HSE06 on r2SCAN geometries run on amorphous InGaZnO4 with a low mass density of 5.53 g cm⁻³, O atom (bonded to 3 In and 1 Ga; to 2 In and 2 Ga without the defect; 3.56 Å from the defect) at interstitial H (charge -1; as a hydroxyl; nearest metals In at 2.5 Å, In at 2.7 Å, Ga at 2.9 Å, In at 3.0 Å and Ga at 3.0 Å) (remark: such values missed their lab check; a learned potential made the glass; it may ionize in a larger cell; metals trap two of the electrons, and in HSE06 such forms are almost never as stable as charge +1) finished: nuclear quadrupole coupling constant C_Q of ¹⁷O = 3.76 MHz